Calculated properties

Task: estimate the HISS result for the FeIr₂Ni₈(110) surface (C2/m) (3.4 Å film).
Answer: density of states within about 0.2 eV of the Fermi energy 0.244 states/eV per atom, spin polarization around the Fermi energy 8.89 % and highest spin moment of any atom 3.392 μ_B

Q: What does HSEsol give for MgSc2B6 (P6/mmm)?
A: The density of states within about 0.2 eV of the Fermi energy is 0.132 states/eV per atom.